Calculated properties

gas-phase reaction SiH2Cl2 + NH3 → SiHCl2(NH2) + H2
functional: CCSD(T)//PBE0-D3(BJ)
remark: not checked against measurements; the barrier from the reactants' complex may be much higher
enthalpy of activation at 298 K (one step, relative to separated reactants): 154.7 kJ/mol

gas-phase reaction Al(NEtMe)3 + NH3 → Al(NH2)(NEtMe)2 + HNEtMe
functional: ωB97M-V//PBE0-D3(BJ)
remark: not checked against measurements; the saddle lies below the separated products; the reactants first form a complex; the barrier from the reactants' complex may be much higher
enthalpy of activation at 298 K (one step, relative to separated reactants): -32.3 kJ/mol
ΔG^‡ at 298 K, 1 bar for one step, referenced to isolated reactants: 16 kJ/mol
ΔG^‡ at 500 K, 1 bar for one step, referenced to isolated reactants: 49 kJ/mol
ΔG^‡ at 700 K, 1 bar for one step, referenced to isolated reactants: 82 kJ/mol

gas-phase ligand exchange Pt(MeCp)(CH3)3 + SiH3N(CH3)2 → Pt(N(CH3)2)(MeCp)(CH3)2 + SiH3CH3
functional: PW6B95-D3(BJ)//ωB97X-D3(BJ)
remark: not checked against measurements
H(TS) − H(separated reactants) at 298 K on the singlet (S = 0) surface: 175.5 kJ/mol

gas-phase oxidative addition CoCp(CO) + NH3 → CoH(NH2)Cp(CO)
functional: PW6B95-D3(BJ)//ωB97X-D3(BJ)
remark: the same calculation in ωB97M-V missed its lab check on activation energies
ΔH‡(298 K) relative to separated reactants on the triplet surface: 136.1 kJ/mol

gas-phase reaction Zn(NMe2)2 + H2O → Zn(NMe2)(OH) + HNMe2
functional: ωB97M-V//PBE0-D3(BJ)
remark: not checked against measurements; the reactants first form a complex; the barrier from the reactants' complex may be much higher
enthalpy of activation at 298 K (one step, relative to separated reactants): -25.3 kJ/mol
ΔG^‡ at 298 K, 1 bar for one step, referenced to isolated reactants: 18 kJ/mol
ΔG^‡ at 500 K, 1 bar for one step, referenced to isolated reactants: 47 kJ/mol
ΔG^‡ at 700 K, 1 bar for one step, referenced to isolated reactants: 75 kJ/mol

gas-phase reaction BMe2(OiPr) → BMe2(OH) + propene
functional: r²SCAN-D4//PBE0-D3(BJ)
remark: not checked against measurements
one-step enthalpy of the transition state relative to the reactants at 298 K: 230.2 kJ/mol

the gas-phase reaction BH2(nPr) → BH3 + propene
functional: CCSD(T)//ωB97M-V
remark: the same calculation in ωB97M-V missed its lab check; the saddle lies below the separated products
one-step enthalpy of the transition state relative to the reactants at 298 K: 80.9 kJ/mol

gas-phase reaction SbH2(OEt) → SbH2(OH) + C2H4
functional: ωB97M-V//PBE0-D3(BJ)
remark: not checked against measurements
one-step enthalpy of the transition state relative to the reactants at 298 K: 259.7 kJ/mol
ΔG^‡ for one step at 298 K, 1 bar: 256 kJ/mol
ΔG^‡ for one step at 500 K, 1 bar: 254 kJ/mol
ΔG^‡ for one step at 700 K, 1 bar: 251 kJ/mol

gas-phase reaction Al(CH3CH(CH2)CH3)2Br → AlH(CH3CH(CH2)CH3)Br + CH3C(CH2)CH3
functional: ωB97M-V//PBE0-D3(BJ)
remark: this method missed its lab check on main-group barriers; the saddle lies below the separated products
Eyring activation enthalpy at 298 K (single step): 110.8 kJ/mol

gas-phase reaction W(OiPr)6 → WH(OiPr)5 + Me2CO
functional: ωB97M(2)//PBE0-D3(BJ)
remark: not checked against measurements
one-step enthalpy of the transition state relative to the reactants at 298 K: 216.4 kJ/mol

gas-phase reaction AlH(CH3)Br → Al(CH3) + HBr
functional: optB88-vdW//PBE0-D3(BJ)
remark: the same calculation in ωB97M-V missed its lab check on main-group barriers; the saddle lies below the separated products
Eyring activation enthalpy at 298 K (single step): 236.9 kJ/mol

gas-phase reaction In(NMe2)3 + H2S → In(NMe2)2(SH) + HNMe2
functional: ωB97M-V
remark: not checked against measurements; the reactants first form a complex; the barrier from the reactants' complex may be much higher
enthalpy of activation at 298 K (one step, relative to separated reactants): -28.0 kJ/mol
ΔG^‡ at 298 K, 1 bar for one step, referenced to isolated reactants: 21 kJ/mol
ΔG^‡ at 500 K, 1 bar for one step, referenced to isolated reactants: 53 kJ/mol
ΔG^‡ at 700 K, 1 bar for one step, referenced to isolated reactants: 85 kJ/mol
activation entropy ΔS‡ at 298 K and 1 bar, elementary step, referenced to the isolated reactants: -165 J/(mol K)

insertion reaction WOF4 + SiCl2 → WO(SiCl2F)F3 in the gas phase
functional: ωB97M-V//ωB97X-D3(BJ)
remark: this method missed its lab check on activation energies
H(TS) − H(separated reactants) at 298 K on the singlet (S = 0) surface: -11.6 kJ/mol

gas-phase oxidative addition Pt(CH3)2(cod) + CH3OH → PtH(CH3O)(CH3)2(cod), cod: 1,5-cyclooctadiene
functional: PBE0-D3(BJ)//ωB97X-D3(BJ)
remark: the same calculation in ωB97M-V missed its lab check on activation energies; part of the path wasn't followed, so the barrier may be higher
H(TS) − H(separated reactants) at 298 K on the singlet (S = 0) surface: 189.6 kJ/mol

Ru(CO)4 + SiH2Cl2 → Ru(SiH2Cl)Cl(CO)4 (gas phase, oxidative addition)
functional: ωB97M-V//ωB97X-D3(BJ)
remark: this method missed its lab check on activation energies
H(TS) − H(separated reactants) at 298 K on the singlet (S = 0) surface: -10.9 kJ/mol

gas-phase reaction Ba(iPr-amd)2 + H2O → Ba(OH)(iPr-amd) + HiPr-amd, iPr-amd: N,N'-diisopropylacetamidinato
functional: ωB97M(2)//PBE0-D3(BJ)
remark: not checked against measurements; the saddle lies below the separated products; the reactants first form a complex; the barrier from the reactants' complex may be much higher
enthalpy of activation at 298 K (one step, relative to separated reactants): -68.6 kJ/mol

gas-phase reaction HfCp2Cl2 + H2O → HfCp2Cl(OH) + HCl
functional: CCSD(T)//PBE0-D3(BJ)
remark: not checked against measurements; the saddle lies below the separated products; the barrier from the reactants' complex may be much higher
enthalpy of activation at 298 K (one step, relative to separated reactants): 30.9 kJ/mol

gas-phase silylation reaction AlF3 + SiHCl3 → Al(SiCl3)F2 + HF
functional: PW6B95-D3(BJ)//ωB97X-D3(BJ)
remark: not checked against measurements; the saddle lies below the separated products
H(TS) − H(separated reactants) at 298 K on the singlet (S = 0) surface: 158.1 kJ/mol

the gas-phase reaction Al(C2H5)2(EtCp) → Al(cyclo[C(CH2CH2)CHCHCHCH])(C2H5) + C2H6
functional: RPBE//PBE0-D3(BJ)
remark: the same calculation in ωB97M-V missed its lab check on main-group barriers
Eyring activation enthalpy at 298 K (single step): 180.3 kJ/mol

gas-phase abstraction Rh(acac)(cod) + H → Rh(cyclo[CH2CH2CHCHCH2CHCHCH])(acac) + H2, acac: acetylacetonate, cod: 1,5-cyclooctadiene
functional: PW6B95-D3(BJ)//ωB97X-D3(BJ)
remark: the same calculation in ωB97M-V missed its lab check on activation energies
enthalpic barrier at 298 K from infinitely separated reactants along the doublet reaction path: 5.1 kJ/mol

gas-phase reaction MoOF4 + B(OH)(OSiH3)2 → Mo(OB(OSiH3)2)(OH)F4, second reactant: a molecular model of boron's hydroxyl; surface modeled: silica
functional: PW6B95-D3(BJ)//ωB97X-D3(BJ) (ωB97X-V for some structures)
remark: not checked against measurements
H(TS) − H(separated reactants) at 298 K on the singlet (S = 0) surface: 105.8 kJ/mol

gas-phase protolysis Cu(iPr-amd) + CH3OH → Cu(CH3O) + HiPr-amd, HiPr-amd: N,N'-diisopropylacetamidine, iPr-amd: N,N'-diisopropylacetamidinate
functional: PW6B95-D3(BJ)//ωB97X-D3(BJ)
remark: the same calculation in ωB97M-V missed its lab check on activation energies; the saddle lies below the separated products
H(TS) − H(separated reactants) at 298 K on the singlet (S = 0) surface: -86.9 kJ/mol

gas-phase reaction Ge(NHtBu)4 → Ge(NH2)(NHtBu)3 + Me2C=CH2
functional: ωB97M(2)//PBE0-D3(BJ)
remark: not checked against measurements
one-step enthalpy of the transition state relative to the reactants at 298 K: 268.9 kJ/mol

gas-phase reaction TaF4(OEt) → TaHF4 + MeCHO
functional: ωB97M(2)//PBE0-D3(BJ)
remark: not checked against measurements; the saddle lies below the separated products
one-step enthalpy of the transition state relative to the reactants at 298 K: 185.4 kJ/mol